Calculations on a neutral missing vanadium atom (Va_V) in monoclinic VAs2 [C2/m] (vanadium chemical potential at its upper limit) with r2SCAN yield an unrelaxed formation energy E_f of 3.89 eV and a total magnetic moment change ΔM of 0.0 Bohr magnetons.
Calculations on a neutral missing Rh atom (v_Rh) in orthorhombic Sc5Rh2In4 [Pbam] (rhodium chemical potential at its upper limit) with r2SCAN yield an unrelaxed formation energy E_f of 2.16 eV and a total magnetic moment change ΔM of 0.0 Bohr magnetons.
With r2SCAN, we obtain for a neutral missing Mo atom (v_Mo) in hexagonal MoSn2 [P6222] (Wyckoff position 3c at (0.5, 0, 0), Mo-rich limit) an unrelaxed formation energy E_f of 1.09 eV and a total magnetic moment change ΔM of 0.0 Bohr magnetons.
Calculations on a neutral Ag vacancy in Ag3In(PO4)2 [C2/m] (site 4i at 0.34 0 0.83, Ag-rich) with r2SCAN (remark: Another defect let the crystal relax to a form that is 3 meV per atom lower, so the crystal is unstable at 0 K) yield an unrelaxed formation energy E_f of 1.14 eV and a total magnetic moment change ΔM of 0.9 Bohr magnetons.